First-principles data

[r²SCAN+D3(BJ)] AgRh3 (Cmmm): energy of formation = 0.25 eV/atom
[PET-OMAD-S+D3(BJ) (machine-learned potential)] AuZrMgLi (F-43m): energy of formation = -0.41 eV/atom
[N12] Cd3Nb (Pm-3m): energy of formation = 0.12 eV/atom
[PBEsol] PbSO (P21212): energy of formation = -0.52 eV/atom
[MACE-MPA-0+D3(BJ) (machine-learned potential)] HfCaN2 (I-42d) (remark: doubtful: it relaxed to a cell whose proportions differ from the given one's by over 8%): energy of formation = -1.60 eV/atom
[RPA@r²SCAN] YZrPSe (R3m): energy of formation = -1.70 eV/atom
[PBEsol] AlKSe2 (R-3m): energy of formation = -1.03 eV/atom
[PET-OMAD-S (machine-learned potential)] NbTaAsN (Pc): energy of formation = -0.60 eV/atom
[r²SCAN] Pb2SrTe3 (P-3m1): energy of formation = -1.00 eV/atom
[PBEsol+SOC] SnCsH (P21/m): energy of formation = -0.25 eV/atom
[r²SCAN] Zn2KRbP2 (P-3m1): energy of formation = -0.57 eV/atom
[PBEsol] InGaS2 (Pmn21): energy of formation = -0.56 eV/atom
[rev-vdW-DF2] Pt2Si3 (P63/mmc): energy of formation = -0.48 eV/atom
[r²SCAN] ZnMg3Cd2S2Se4 (P1): energy of formation = -1.16 eV/atom
[SG4] KCsS (P42/mmc): energy of formation = -0.94 eV/atom
[MACE-MPA-0 (machine-learned potential)] ZnPb5S3Se3 (R3): energy of formation = -0.44 eV/atom